{"formula": "cubic Ti₃Sb", "case": "Hᵢ[0], 32-atom supercell, Ti-rich conditions", "xc": "DFT (r2SCAN)", "formation energy [eV]": -0.70}
{"formula": "low cristobalite (silica)", "case": "V_O[0], 24-atom supercell, Si-rich conditions", "xc": "MACE-MPA-0+D3(BJ) (machine-learned potential)", "formation energy [eV]": 1.28}
{"formula": "Ga₅BP₆", "sg": "P3m1", "case": "B_Ga[0] (site 2 of 5), 36-atom supercell, referenced to the pure elements", "xc": "MACE-MPA-0 (machine-learned potential)", "formation energy [eV]": 1.24}
{"formula": "GeSi14C", "sg": "P3m1", "case": "neutral Si vacancy (site 6 of 14), 48-atom cell, from the pure elements", "xc": "DFT-PBEsol", "formation energy [eV]": 3.36}
{"formula": "In₂GeSiO₇", "sg": "Cm", "case": "V_O[0] (site 3 of 5), 33-atom supercell, referenced to the pure elements", "xc": "MACE-MPA-0 (machine-learned potential)", "formation energy [eV]": 4.15}
{"formula": "MgZnO2", "sg": "P3m1", "case": "neutral Mg interstitial, under +2% of biaxial strain in the (0001) plane, 36-atom cell, from the pure elements", "xc": "r2SCAN+D3(BJ)", "formation energy [eV]": 2.61}
{"formula": "Ta₃NbO₁₀", "sg": "Pm", "case": "V_O[0] (site 2 of 10), 28-atom supercell, referenced to the pure elements", "xc": "MACE-MPA-0 (machine-learned potential)", "formation energy [eV]": 4.94}
{"formula": "SnGa₄Se₇", "sg": "Pc", "case": "Sn_Se[0] (site 6 of 7), 24-atom supercell, referenced to the pure elements", "xc": "DFT-PBEsol", "formation energy [eV]": 1.94}
{"formula": "ScNi2Si2", "sg": "I4/mmm", "case": "neutral Si-on-Ni antisite, 25-atom cell, from the pure elements", "xc": "DFT-PBE", "formation energy [eV]": 1.16}
{"formula": "TaWMo₂Se₈", "sg": "Pmm2", "case": "V_Mo[0] (site 1 of 2), 24-atom supercell, referenced to the pure elements", "xc": "PET-OMat-S (machine-learned potential)", "remark": "doubtful: it includes the strain energy of another functional's geometry", "formation energy [eV]": 3.95}
{"formula": "Na₃HfF₈", "sg": "Cmcm", "case": "Hᵢ[0], 24-atom supercell, referenced to the pure elements", "xc": "rSCAN", "remark": "doubtful: it includes the strain energy of another functional's geometry", "formation energy [eV]": -4.33}
{"formula": "Ti₂InC", "sg": "P6₃/mmc", "case": "Cᵢ[0], 32-atom supercell, referenced to the pure elements", "xc": "DFT-PBEsol", "formation energy [eV]": 2.69}